Computed values

Task: estimate the RPBE on r2SCAN geometries result for dissolved Sn in TaSi2 in P6222, hexagonal (element-rich limits at μ_i = μ_i(pure element) or where a vacancy formation energy reaches zero, other compounds neglected) (remark: the same calculation in r2SCAN missed its lab check).
Answer: equilibrium E_a for Si-vacancy-assisted diffusion from the ground-state site, Ta-rich 1.68 eV and activation energy for Si-vacancy-mediated diffusion at equilibrium under Si-rich conditions, referenced to the most stable site 2.35 eV